Task: estimate the LDA result for the neutral calcium self-interstitial (Ca$_{\mathrm{i}}$) in calcium cobalt oxide (Ca$_5$CoO$_6$) [C2/m] (36-atom cell, μ$_i$ = μ$_i$(pure element)) (remark: doubtful: it includes the strain energy of another functional's geometry).
Answer: defect formation enthalpy ΔH$_f$ -1.19 eV

Q: What does r2SCAN+D3(BJ) give for a neutral selenium monovacancy (VSe) (site 3 of 5) in Ga$_6$TeSe$_5$ [P3m1] (36-atom cell, μ$_i$ = μ$_i$(pure element))?
A: The defect formation enthalpy ΔH$_f$ is 3.46 eV.

Task: estimate the HSE06+D3(BJ) result for a neutral Br vacancy in Ag2RhBr6 [P-31m] (27-atom cell, from the pure elements) (remark: doubtful: it includes the strain energy of another functional's geometry).
Answer: defect formation enthalpy ΔH$_f$ 1.12 eV

Task: estimate the PBEsol result for a neutral gallium-on-palladium antisite defect (GaPd) (next to 2 Ga, 2 Ge and 8 Pd) in palladium gallium germanide (Pd$_8$Ga$_2$Ge) [Immm] (33-atom cell, μ$_i$ = μ$_i$(pure element)).
Answer: defect formation enthalpy ΔH$_f$ -0.63 eV

Task: estimate the r2SCAN result for a neutral V vacancy in TaVMoRu [P4mm] (32-atom cell, from the pure elements).
Answer: defect formation enthalpy ΔH$_f$ 3.50 eV

Q: What does optB88-vdW give for a neutral scandium monovacancy (VSc) in Sc-Ir-Co compound Sc$_2$IrCo$_3$ [R-3m] (24-atom cell, μ$_i$ = μ$_i$(pure element)) (remark: doubtful: it includes the strain energy of another functional's geometry)?
A: The defect formation enthalpy ΔH$_f$ is 3.01 eV.

Q: What does PBEsol give for a neutral zinc-on-cadmium antisite defect (ZnCd) (6-fold site) in ordered Cd$_{1.5}$Zn$_{0.5}$SnO$_4$ [Imm2] (28-atom cell, μ$_i$ = μ$_i$(pure element))?
A: The defect formation enthalpy ΔH$_f$ is -0.75 eV.

Task: estimate the PBEsol result for a neutral copper-on-titanium antisite defect (CuTi) (next to 4 Al and 8 Ti) in Ti-Cu-Al compound Ti$_4$CuAl [P4/mmm] (24-atom cell, μ$_i$ = μ$_i$(pure element)).
Answer: defect formation enthalpy ΔH$_f$ 0.59 eV

Task: estimate the r2SCAN result for a neutral gallium monovacancy (VGa) (site 7 of 8) in a sheet of ordered GaTe$_{0.5}$Se$_{0.25}$S$_{0.25}$ (32-atom cell, μ$_i$ = μ$_i$(pure element)).
Answer: defect formation enthalpy ΔH$_f$ 2.81 eV

Q: What does r2SCAN give for a neutral cobalt-on-nitrogen antisite defect (CoN) in cobalt nitride (Co$_2$N) [Pbcn] (N-rich environment, 24 atoms per supercell) (remark: doubtful: it includes the strain energy of another functional's geometry)?
A: The defect formation enthalpy ΔH$_f$ is 2.85 eV.

Q: What does rVV10 give for the neutral tin self-interstitial (Sn$_{\mathrm{i}}$) in ZrSnS$_3$Se [Pmn2$_1$] (24-atom cell, μ$_i$ = μ$_i$(pure element)) (remark: doubtful: the cells may differ in a second way, such as a distortion that only some of them made, so their differences needn't come from the stated change)?
A: The defect formation enthalpy ΔH$_f$ is -0.65 eV.

Q: What does PET-MAD-S 1.6 (machine-learned potential) give for a neutral strontium monovacancy (VSr) in Sr-Mg-Ag compound SrMg$_2$Ag$_9$ [R-3m] (48-atom cell, μ$_i$ = μ$_i$(pure element))?
A: The defect formation enthalpy ΔH$_f$ is 2.83 eV.

Task: estimate the r2SCAN result for a neutral rhodium monovacancy (VRh) in Hf-Rh-Al compound HfRh$_2$Al$_5$ [I4/mmm] (40-atom cell, μ$_i$ = μ$_i$(pure element)).
Answer: defect formation enthalpy ΔH$_f$ 2.16 eV

Q: What does rev-vdW-DF2 give for the neutral tungsten self-interstitial (W$_{\mathrm{i}}$) in tungsten carbide (W$_4$C$_3$) [R-3m] (C-rich environment, 28 atoms per supercell) (remark: doubtful: it includes the strain energy of another functional's geometry)?
A: The defect formation enthalpy ΔH$_f$ is 10.29 eV.

Task: estimate the r2SCAN result for a neutral cobalt-on-iridium antisite defect (CoIr) in Ta-Ir-Co-Al compound TaIrCoAl [R3m] (32-atom cell, μ$_i$ = μ$_i$(pure element)) (remark: doubtful: it includes the strain energy of another functional's geometry).
Answer: defect formation enthalpy ΔH$_f$ 1.18 eV

Q: What does HSE06 give for a neutral Al vacancy (site 4 of 9) in Pt5NiAl9 [P3m1] (45-atom cell, from the pure elements) (remark: doubtful: it includes the strain energy of another functional's geometry)?
A: The defect formation enthalpy ΔH$_f$ is 2.65 eV.